Calculated properties

When alpha-NiS [P6$_{3}$/mmc, hexagonal] (+3.6% biaxial strain in (0001), no Poisson relaxation) is calculated with DFT (LDA), the electronic DOS in a window of about ±0.2 eV centered on the Fermi energy is 0.706 states/eV per atom, the ⟨v$_{F}$⟩ is 3.489 10⁵ m/s, the E$_{strain}$ is 36.09 meV per atom and the average of the two in-plane principal stresses (tension taken as positive) is 11.89 GPa.
When Pt1 Ru1 Ta1 Ti1 [Pmmm, orthorhombic] is calculated with DFT (LDA), the electronic DOS in a window of about ±0.2 eV centered on the Fermi energy is 0.985 states/eV per atom and the ⟨v$_{F}$⟩ is 4.358 10⁵ m/s.
We ran DFT-PBE on ordered Si$_{0.5}$Sn$_{0.5}$ [I$\bar{4}$m2, tetragonal] and found that its electronic DOS in a window of about ±0.2 eV centered on the Fermi energy is 0.418 states/eV per atom and its ⟨v$_{F}$⟩ is 12.05 10⁵ m/s.
When Co1 Fe4 Pt3 [I4/mmm, tetragonal] (+2.4% (001) biaxial strain) is calculated with DFT-PBE, the electronic DOS in a window of about ±0.2 eV centered on the Fermi energy is 0.921 states/eV per atom, the spin polarization near the Fermi level is -62.68 %, the largest atomic spin magnetic moment is 2.905 μB and the average of the two in-plane principal stresses (tension taken as positive) is 4.296 GPa.
When CrB-type SrSi [Cmcm] is calculated with DFT-r2SCAN, the electronic DOS in a window of about ±0.2 eV centered on the Fermi energy is 0.301 states/eV per atom and the ⟨v$_{F}$⟩ is 3.836 10⁵ m/s.
When Ag1 Al3 Co2 [Cm, monoclinic] is calculated with WC, the electronic DOS in a window of about ±0.2 eV centered on the Fermi energy is 0.550 states/eV per atom.
We ran DFT-PBE on Co1 Pd3 Si4 [Pm, monoclinic] and found that its electronic DOS in a window of about ±0.2 eV centered on the Fermi energy is 0.290 states/eV per atom.
We ran DFT (LDA) on Fe1 S2 Ta1 Te2 [P$\bar{6}$m2, hexagonal] and found that its electronic DOS in a window of about ±0.2 eV centered on the Fermi energy is 0.999 states/eV per atom, its spin polarization near the Fermi level is -8.79 % and its largest atomic spin magnetic moment is 1.027 μB.
We ran DFT-PBE on Cd2 In1 P1 [Cmcm, orthorhombic] and found that its electronic DOS in a window of about ±0.2 eV centered on the Fermi energy is 0.241 states/eV per atom.
We ran r²SCAN+rVV10 on AuH4CoO4 [P-1] (remark: doubtful) and found that its electronic DOS in a window of about ±0.2 eV centered on the Fermi energy is 0.203 states/eV per atom and its spin polarization near the Fermi level is 79.56 %.
We ran DFT-PBEsol on In4O4TeSe [Cmmm] and found that its electronic DOS in a window of about ±0.2 eV centered on the Fermi energy is 0.217 states/eV per atom.
We ran DFT (LDA) on ordered Cd$_{0.5}$Zn$_{0.5}$O [P4/nmm, tetragonal] (in the unit cell of SnZnO$_{2}$) and found that its electronic DOS in a window of about ±0.2 eV centered on the Fermi energy is 0.278 states/eV per atom.
When Si4 V1 W1 [Cmmm, orthorhombic] is calculated with DFT-r2SCAN, the electronic DOS in a window of about ±0.2 eV centered on the Fermi energy is 0.304 states/eV per atom.
We ran DFT-PBEsol on La1 P2 Ru2 [I4/mmm, tetragonal] (+2.4% (110) biaxial strain) and found that its electronic DOS in a window of about ±0.2 eV centered on the Fermi energy is 0.584 states/eV per atom.
When Ag1 Co1 Sb1 Sn1 [Pmn2$_{1}$, orthorhombic] (in the unit cell of CoAgGaSb) is calculated with DFT-PBEsol, the electronic DOS in a window of about ±0.2 eV centered on the Fermi energy is 0.715 states/eV per atom.
When Al1 Ca1 Cu1 Sb2 [P3m1, trigonal] (+1.5% (0001) biaxial strain) is calculated with DFT-PBE, the electronic DOS in a window of about ±0.2 eV centered on the Fermi energy is 0.091 states/eV per atom.
When N1 W2 [P$\bar{3}$1m, trigonal] (in the unit cell of Ta$_{2}$N) is calculated with DFT-PBE (remark: doubtful), the electronic DOS in a window of about ±0.2 eV centered on the Fermi energy is 0.564 states/eV per atom.
When C1 Sn2 Te2 [I4/mmm, tetragonal] is calculated with rev-vdW-DF2, the electronic DOS in a window of about ±0.2 eV centered on the Fermi energy is 0.385 states/eV per atom.
We ran MS2 on a freestanding sheet of Ge1 Pb1 Sn1 Te4 (remark: doubtful: the average over energy may be far from the value at the Fermi level itself, and can even change the other way) and found that its electronic DOS in a window of about ±0.2 eV centered on the Fermi energy is 0.493 states/eV per atom.
We ran AM05 on Zr2HF [P-4m2] (at 6 GPa) and found that its electronic DOS in a window of about ±0.2 eV centered on the Fermi energy is 0.430 states/eV per atom and its ⟨v$_{F}$⟩ is 3.382 10⁵ m/s.
When ordered HfSe$_{0.5}$S$_{0.5}$ [Imm2, orthorhombic] is calculated with DFT-r2SCAN, the electronic DOS in a window of about ±0.2 eV centered on the Fermi energy is 0.063 states/eV per atom.
We ran LAK on B2 MgAu [Pm-3m] (at 12 GPa) and found that its electronic DOS in a window of about ±0.2 eV centered on the Fermi energy is 0.240 states/eV per atom and its ⟨v$_{F}$⟩ is 14.04 10⁵ m/s.
When Co1 Rh1 [P4/mmm, tetragonal] is calculated with SCAN, the electronic DOS in a window of about ±0.2 eV centered on the Fermi energy is 1.020 states/eV per atom, the spin polarization near the Fermi level is -25.00 % and the largest atomic spin magnetic moment is 1.956 μB.
When Zr5Al2C3 [R-3m] is calculated with r²SCAN+D3(BJ), the electronic DOS in a window of about ±0.2 eV centered on the Fermi energy is 0.266 states/eV per atom.